DFT results

Calculations on Mo(CO)6 adsorbed on a full inhibitor layer of (dimethylamino)trimethylsilane (bound by SiMe3(NMe2) + H* → SiC3H9* + C2H7N; 2.7 per nm²), less one molecule per cell, on amorphous Al<sub>2</sub>O<sub>3</sub> with 7.2×10¹⁴ OH/cm² (supercell area of 1.11 nm²) with r2SCAN+rVV10 (remark: one patch of a glass that a learned potential made; the slab has a lower form) yield a d(O_ads–H_surf), shortest of 2.27 Å, a z-position of the precursor Mo relative to the top heavy atom of the undisturbed layer of 0.0 Å and a net molecular charge in the adsorbed state (Bader partitioning) of -0.04 e.